Computed values

P42/nmc tetragonal HfO2 containing 6.25% calcium and 6.25% tungsten on the metal sites, fully relaxed Hf28Ca2W2O64 supercell, one special quasi-random structure by HSE06 on r2SCAN+rVV10 geometries (remark: not checked against measurements; the tetragonal cell is distorted, and is tetragonal only on average) => ΔE_HOMO relative to the polar Pca2_1 phase, aligned at the anions -0.08 eV, conduction-band-minimum shift from the polar Pca21 phase's value, anion-aligned 0.26 eV
antipolar orthorhombic (Pbca) HfO2 with Pr on 12.5% of the cation sites and compensating vacancies on 3.12% of the O sites, stress-free, one quasi-random Hf28Pr4O62 cell by HSE06 on r2SCAN+rVV10 geometries (remark: not checked against measurements; the polar phase is strongly distorted; 4f levels left out) => ΔE_HOMO relative to the polar Pca2_1 phase, aligned at the anions -0.07 eV, conduction-band-minimum shift from the polar Pca21 phase's value, anion-aligned -0.03 eV
monoclinic Hf0.25Zr0.75O2, space group P21/c, doped with scandium (6.25% of cation sites) and containing 1.56% compensating oxygen vacancies, fully relaxed Zr23Hf7Sc2O63 supercell, one special quasi-random structure by HSE06 on r2SCAN+rVV10 geometries (remark: not checked against measurements) => ΔE_HOMO relative to the polar Pca2_1 phase, aligned at the anions 0.00 eV, conduction-band-minimum shift from the polar Pca21 phase's value, anion-aligned 0.07 eV
antipolar Pbca-HfO2 with 3.12% of the host cations replaced by lanthanum and 3.12% by phosphorus, fully relaxed Hf30LaPO64 supercell, one special quasi-random structure by HSE06 on r2SCAN+rVV10 geometries (remark: not checked against measurements) => ΔE_HOMO relative to the polar Pca2_1 phase, aligned at the anions 0.08 eV, conduction-band-minimum shift from the polar Pca21 phase's value, anion-aligned -0.13 eV